compound & symmetry & case & method & remark & result \\
\hline
Ag-doped polar orthorhombic HfO$_{2}$ (Pca2₁) with Ag on 6.25% of cation sites and charge-compensating vacancies on 4.69% of O sites & - & no applied stress, random alloy modelled by one Hf$_{30}$Ag$_{2}$O$_{61}$ SQS, single-domain, axis convention: 1 the longest axis, 3 parallel to P on the fluorite-referenced branch & DFT-LDA & not checked against measurements & C44 57 GPa; C55 65 GPa; C66 89 GPa \\
3C-SiC & F$\bar{4}$3m & substitutional Cl impurity at the C site (Cl$_\text{C}$), spin state with total moment 0 μB for defect charge +3 and 1 μB for defect charge +2 & DD-r²SCAN & such values missed their lab check & reorganisation energy λ for q = +3, starting at the q = +2 equilibrium geometry 0.14 eV; Huang-Rhys parameter for charge state +3, from the relaxed geometry of charge state +2 1.5; effective phonon energy ħΩ in charge state +3, along the +3/+2 configuration coordinate 72 meV; reorganisation energy λ for q = +2, starting at the q = +3 equilibrium geometry 0.14 eV; Huang-Rhys parameter for charge state +2, from the relaxed geometry of charge state +3 1.5; effective phonon energy ħΩ in charge state +2, along the +3/+2 configuration coordinate 69 meV \\
diamond cubic Si & Fd-3m & interstitial Cu, charge 0, spin 1/2, about Td symmetry, nucleus: Cu with 10 Si at 2.42 to 2.76 Å, part of the defect and with the most spin & PBEsol on HSE06 geometries & transition-metal guests' couplings missed their lab check; probably depends on the cell's size & A$_{iso}$(⁶³Cu) 1314 MHz; dipolar ⁶³Cu hyperfine coupling A$_{dip}$ (A∥ = A$_{iso}$ + 2A_dip) 0.00 MHz \\
monoclinic InGaZnO$_{4}$ & P2/m & H-vacancy pair (H$_\text{i}$–V$_\text{In}$), ordered-cation cell, In site, coordination number 6 (O), d$_{avg}$ = 2.19 Å, M = 2 μB (q = +2), M = 1 μB (q = +1) & hybrid DFT (HSE06) & the same atoms are lower as another defect; such energies were too low in their lab check & vertical photoluminescence energy for electron capture at charge +2 0.21 eV; Franck-Condon photoionization energy for hole release from charge +2 2.81 eV \\
zinc-blende GaAs & F$\bar{4}$3m & H-N pair (H$_\text{i}$–N$_\text{As}$), charge 0, spin 1/2, about C3v symmetry, nucleus: H with 1 N at 1.04 Å, part of the defect, 2.19 Å from the atom with the most spin & hybrid DFT (HSE06) & - & smallest-magnitude principal value of the ¹H hyperfine tensor 15.6 MHz; ¹H hyperfine parameter A$_{2}$ (principal values ordered by magnitude) -50.2 MHz; ¹H HFC A$_{zz}$ (principal value of largest magnitude) -50.2 MHz \\
amorphous In-Zn oxide (In:Zn = 5:1) & - & In atom (bonded to 6 O at 2.12 to 2.40 Å), defect-free, quenched sample 7 & r²SCAN with semicore states & such values missed their lab check, which had only other elements; a learned potential made the glass; the sign means little, as η is near 1 & ¹¹⁵In quadrupolar coupling constant C_Q 246 MHz \\
amorphous 1:1:2 indium-gallium-zinc oxide & - & O atom (neighbours Ga at 1.94 Å (which has 4 O), Zn at 2.00 Å (4 O), Zn at 2.02 Å (3 O), Zn at 2.04 Å (4 O); 2.5 Å from the defect) at an O vacancy (charge 0; the missing O was bonded to 2 In and 2 Zn; nearest metals Zn at 1.6 Å, In at 1.9 Å, In at 2.4 Å, Zn at 2.6 Å and Ga at 3.3 Å) & r²SCAN ΔSCF & not checked against measurements; a learned potential made the glass & E$_{B}$(O 1s) − ⟨E$_{B}$(O 1s, defect-free film)⟩ 0.74 eV \\
monoclinic ZrO$_{2}$ & P2$_{1}$/c & Hf-F pair (Hf$_\text{Zr}$–F$_\text{O}$), charge 0, spin 1/2, on the O site with 3 Zr at a mean 2.09 Å, about C1 symmetry, nucleus: Zr with 7 O at 2.07 to 2.26 Å, 3.39 Å from the atom with the most spin & DD-PBE0 on HSE06 geometries & hardly checked against measurements for such a metal; much of the isotropic part may be the PAW potential's error; the isotropic part is numerically unsure by about 3 MHz; the orbital term is left out, and may be large; the isotropic part lacks core polarization & isotropic ⁹¹Zr HFCC -5.61 MHz \\
near-interface oxygen vacancy in a-HfO$_{2}$/a-In$_{2}$O$_{3}$ & - & interface 1, depth 3.7 Å into a-In$_{2}$O$_{3}$, 3 indium neighbors & hybrid DFT (HSE06) & one site in one model & total spin magnetization in charge state 0 0.00 μ_B; shortest In–In internuclear distance across the vacancy with defect charge q = 0 2.93 Å \\
oxygen vacancy with incorporated chlorine near the interface between amorphous Al$_{2}$O$_{3}$ and the amorphous SiO$_{2}$ beneath it & - & depth in a-Al$_{2}$O$_{3}$ = 0.6 Å, relative to interface 1 & DFT (r2SCAN) & one site in one model; includes a wider rearrangement of the stack; its depth differs with its charge; not checked against measurements & Cl binding energy at fixed charge state q = 0 (free-atom reference, positive = bound) 1.80 eV; E$_{bind}$ of Cl (isolated-atom reference, positive = stable against loss of the atom), E$_{F}$ at the amorphous Al$_{2}$O$_{3}$ CBM 3.72 eV \\
cubic BAs & - & interstitial Si (Si$_\text{i}$), at the global minimum of its migration energy profile & hybrid DFT (HSE06) & a rival form or path lies close; not checked against measurements & minimum principal component of the elastic dipole tensor for q = 0 (positive = expansive) 15.4 eV; intermediate eigenvalue of the elastic dipole tensor in charge state 0 (positive for lattice expansion) 20.6 eV; elastic dipole tensor, max. principal value (q = 0, > 0 for expansion) 38.7 eV \\
amorphous In-Ga-Zn oxide (In:Ga:Zn = 2:3:1) & - & O atom (bonded to 1 In and 2 Ga; 3.24 Å from the defect) at an O vacancy (charge 0; the missing O was bonded to 1 In, 1 Ga and 1 Zn; nearest metals In at 1.8 Å, Ga at 2.0 Å, Zn at 2.2 Å, In at 3.3 Å and In at 3.5 Å) & DFT (r2SCAN) & not checked against measurements; a learned potential made the glass; includes a lasting rearrangement of the glass; with the core hole its sign may differ & initial-state chemical shift of the O 1s binding energy from its mean in the defect-free film 0.17 eV; initial-state O 1s core-level shift (CLS) from the same atom's binding energy in the pristine structure 0.00 eV \\